Calculated properties

optB88-vdW//rev-vdW-DF2 gives atomic H adsorbed on Ru(0001) precovered with 1.3 cymene per nm² (1.59 nm² cell, cymene: p-cymene) (remark: the same calculation in rev-vdW-DF2 missed its lab check on clean surfaces; the clean surface's cell may differ in width) an adsorption energy penalty vs. the clean surface (positive = weaker binding) of -0.01 eV.